DFT results

At the DFT-HSE06 level, strontium nitride fluoride in R3m shows a computed VBM–CBM gap of 2.5 eV.

At the r²SCAN+rVV10 level, PtSr2Zn in R3m (remark: metallic, and in good metals electrons carry most of the heat) shows a κe at 300 K (Wiedemann–Franz, r2SCAN) of 49 W/mK, a ratio of bulk modulus to shear modulus of 2.63, a longitudinal acoustic velocity of 2.81 km s⁻¹, a sound velocity vT (shear mode) of 1.41 km s⁻¹, a mean sound speed of 1.58 km s⁻¹, a Debye temperature θD of 148 K and a κL,min of 0.31 W/mK.

At the DFT-r2SCAN level, Al4Ge2LaPd in R-3m shows a Re(ε) at 633 nm of 12 and an imaginary part of the dielectric constant at a wavelength of 633 nm of 26.

According to DFT-r2SCAN, GaIn3Sn in P21/m has an ε2^inter(3 eV) of 6.9 and an ε2^inter(5 eV) of 1.5.

According to r²SCAN+SOC, Ag2BaS2Se2Si in C2 has a spin splitting ΔEVB of 0.00 meV, a CB spin splitting of 0.00 meV and a spin-splitting parameter α of the conduction band of 0.08 eV Å.

At the r²SCAN+rVV10 level, Cs2LaPaS4 in P2/m shows a Pa spin moment magnitude (with SOC) of 1.09 μB.

According to r²SCAN shifted to the HSE06 gap, CaCl3H4N in Pmc21 has a direct-transition absorption onset at α = 1 × 10⁴ cm⁻¹ of 6.58 eV, a computed blueshift of the absorption onset from the bandgap of 0.14 eV, a direct-transition absorption onset at α = 10 × 10⁴ cm⁻¹ of 7.37 eV, a direct-transition absorption coefficient α(589 nm) of 0.00 per μm and an ideal PCE at 0.5 μm absorber thickness (direct transitions only) of 0.0 %.

At the r²SCAN shifted to the HSE06 gap level, gallium niobate in I41md shows a direct-transition absorption onset at α = 1 × 10⁴ cm⁻¹ of 4.28 eV, a computed blueshift of the absorption onset from the bandgap of 0.83 eV, a direct-transition absorption onset at α = 10 × 10⁴ cm⁻¹ of 4.94 eV, a direct-transition absorption coefficient α(589 nm) of 0.00 per μm and an ideal PCE at 0.5 μm absorber thickness (direct transitions only) of 0.0 %.

According to DFT-r2SCAN, YAl3 in P63/mmc has a ⟨V_Bader⟩(Y) of 15.9 Å^3 and a ⟨V_Bader⟩(Al) of 20.4 Å^3.

According to DFT-r2SCAN, Ni3Pt6V in P21/m has a ⟨V_Bader⟩(V) of 9.1 Å^3, a ⟨V_Bader⟩(Ni) of 10.1 Å^3 and a ⟨V_Bader⟩(Pt) of 16.5 Å^3.

According to r²SCAN+rVV10, BiClMnSe2 in C2/m has an enthalpy of formation of -0.9 eV atom⁻¹.

At the DFT-r2SCAN level, CsSbF6 in R-3 shows an effective mass of conduction electrons within the a–b plane of 0.86 m_e and a c-axis electron effective mass of 0.97 m_e.